DFT results

| crystal | case | theory | on-site spring constant k_min of magnesium in the most compliant direction [eV/Å²] | middle eigenvalue of the on-site force-constant matrix of Mg [eV/Å²] | Mg self-force constant along the stiffest principal axis [eV/Å²] |
|---|---|---|---|---|---|
| wurtzite AlN | Mgᵢ defect, uncharged | PBEsol | 12.0 | 12.8 | 18.1 |
| rutile GeO₂ | Mgᵢ defect, charge state +2 | PBEsol | 7.5 | 17.4 | 36.9 |